According to r²SCAN, the Ru_Al-N_i pair in cubic Al (space group Fm-3m, no. 225) (supercell with 108 lattice sites) (remark: not checked against measurements; may not be converged with the k-mesh) has a binding energy (of the most stable configuration found, positive if they attract) of 0.037 eV. According to rev-vdW-DF2 on r²SCAN+rVV10 geometries, one W adatom on freestanding monolayer h-BN with a single V_B, in-plane lattice expanded by 2% biaxially (remark: the same calculation in r2SCAN+rVV10 missed its lab check) has a binding energy (at its deepest site, against the free atom, positive if bound) of 10.83 eV, an energy relative to the free atom (at the transition state for passing through) of -9.93 eV, an energy relative to an adatom on the pristine sheet (at its deepest site) of -10.45 eV and an energy relative to an adatom on the pristine sheet (at the transition state for passing through) of -9.54 eV. According to HSE06+rVV10 on r²SCAN+rVV10 geometries, W adatom on a free-standing 1H-MoTe2 monolayer with a V_Te2 column vacancy (top and bottom Te of the same column missing) (remark: the same calculation in r2SCAN+rVV10 missed its lab check) has a binding energy (at its deepest site, against the free atom, positive if bound) of 6.35 eV and an energy relative to an adatom on the pristine sheet (at its deepest site) of -4.65 eV. According to r²SCAN, the H-O interstitial pair in cubic Cu (space group Fm-3m, no. 225) (108-site supercell, H–O distance 5.08 Å, no shared host neighbors, H coordinated by 6 Cu and O by 6 Cu) (remark: not checked against measurements) has a binding energy (positive if they attract) of -0.006 eV. At the r²SCAN+rVV10 on rev-vdW-DF2 geometries level, one Al atom on a substrate-free 1H-NbS2 single layer with an isolated S vacancy in the upper atomic plane of S (remark: this method missed its lab check; noisy, as this method makes the sheet falsely magnetic) shows a binding energy (at its deepest site, against the free atom, positive if bound) of 3.88 eV, an energy relative to the free atom (at the transition state for passing through) of -1.51 eV, an energy relative to an adatom on the pristine sheet (at its deepest site) of -0.12 eV and an energy relative to an adatom on the pristine sheet (at the transition state for passing through) of 2.25 eV. According to r²SCAN+rVV10, single K atom on S-deficient freestanding monolayer 1T-PtS2, one S atom removed from the top surface (remark: this method missed its lab check) has a binding energy (at its deepest site, against the free atom, positive if bound) of 3.16 eV, an energy relative to the free atom (at the transition state for passing through) of 2.09 eV, an energy relative to bulk K (at its deepest site) of -2.24 eV, an energy relative to bulk K (at the transition state for passing through) of 3.01 eV, an energy relative to an adatom on the pristine sheet (at its deepest site) of -0.91 eV and an energy relative to an adatom on the pristine sheet (at the transition state for passing through) of 4.34 eV. According to RPBE on r²SCAN+rVV10 geometries, one Li atom adsorbed on 6% biaxially tensile-strained free-standing pristine monolayer h-BN (remark: the same calculation in r2SCAN+rVV10 missed its lab check) has a binding energy (at its deepest site, against the free atom, positive if bound) of -0.04 eV and an energy relative to the free atom (at the transition state for passing through) of 4.36 eV. According to PBEsol on rescaled r²SCAN geometries, the C-C pair (interstitial C) in CuAl2 (space group I4/mcm) (θ phase structure, 96-site supercell) (remark: not checked against measurements) has a binding energy (of the most stable configuration found, positive if they attract) of 0.507 eV.